formula	space group	case	functional	remark	result
the aqueous conversion of [Sb(C2H3O2)2(OH)(H2O)] (seesaw, singlet, ligand bound by 2 carboxyl O) to [Sb(C2H3O2)2(OH)] (seesaw, singlet, ligand bound by 3 carboxyl O)	-	balanced by liquid water; ligand, in any protonation state: acetate	PBE0-D3(BJ)/SMD//B3LYP-D4 with no outer waters	not checked against measurements	standard Gibbs energy change at 25 °C -16.0 kJ/mol
zinc-blende SZn	F-43m	substitutional silver on the zinc site, overall spin moment 2 μB when the defect charge is +1, 1 μB when it is 0	r2SCAN meta-GGA	one charge would lose its carrier to a band; the carrier changes its orbital on the way; depends on the cell's size; such barriers missed their lab check, and real ones can be far lower	classical capture barrier from the configuration-coordinate curves (hole capture at charge 0) 0.04 eV; Marcus capture barrier (hole capture at charge 0) 0.04 eV
H interstitial near the interface of pseudomorphic Al0.5Ga0.5N with GaN(0001)	-	2.6 Å into the Al0.5Ga0.5N from interface 2, the N face, (000-1), of GaN against Al0.5Ga0.5N, bonded to 1 Ga + 1 N at charge +1, bonded to 1 Al + 2 Ga at charge -1	HISS	one site in one model; the same calculation in HSE06 missed its lab check	effective correlation energy U (charge 0) -1.99 eV
4H-CSi	-	boron–chlorine defect pair (B_C–Cl_C), 4H, q = -1, C1 defect symmetry	r2SCAN meta-GGA	-	mean distance from B to 4 Si neighbours (for the defect's B) 1.897 Å; net spin moment 1 μB
baddeleyite-type HfO2	-	tantalum–hydrogen defect pair (Ta_Hf–H_i), charge +1, spin 1/2, about C1 symmetry, nucleus: Ta with 7 O at 2.06 to 2.19 Å and 1 H at 2.35 Å, part of the defect and with the most spin	DD-PBE0 on HSE06 geometries	transition-metal guests' couplings missed their lab check; this charge is never the stable one; the orbital term is left out, and may be large; the isotropic part lacks core polarization	axial ¹⁸¹Ta hyperfine coupling b (A∥ = a + 2b) -69.5 MHz
a-SiO2 terminated by OH at an areal density of 4.1 nm⁻²	-	band of the rock of CH3 bonded to O (2 modes per cell) at the reacting site after the step O-H* + SiMe3(OMe) → O-SiMe2(OMe)* + CH4, A_cell = 1.5 nm²	rev-vdW-DF2	not checked against measurements; one small patch, and a learned potential made the glass; the product may have lower forms	infrared intensity (per cell, field normal to the surface) 2.6 km/mol
GaAs (F-43m) with Cl on 3.12% of the As sites (6.9×10²⁰ cm⁻³)	-	periodic array of neutral dopants, at the undoped r2SCAN lattice, site symmetry mm2, no spin-orbit coupling	HSE06 on r2SCAN geometries	not checked against measurements	shift on doping of the lowest level into which the valence band edge splits -0.116 eV; spectral weight of the lowest level into which the valence band edge splits 59 %; shift on doping of the second-lowest level into which the valence band edge splits 0.058 eV; spectral weight of the second-lowest level into which the valence band edge splits 29 %
monoclinic O2Zr	-	hafnium–silicon defect pair (Hf_Zr–Si_Zr), charge -1, spin 1/2, about C1 symmetry, nucleus: O with 1 Si at 1.69 Å and 2 Zr at 2.15 Å, 1.69 Å from the atom with the most spin	HSE06 hybrid DFT	-	isotropic ¹⁷O hyperfine coupling a -31.0 MHz; axial ¹⁷O hyperfine coupling b (A∥ = a + 2b) -8.12 MHz; quadrupole coupling eQVzz/h of ¹⁷O 2.44 MHz; field-gradient asymmetry η 0.86; net spin on the atom (in its Voronoi cell) 0.047 electrons; net s spin on the atom (in its PAW sphere) 0.004 electrons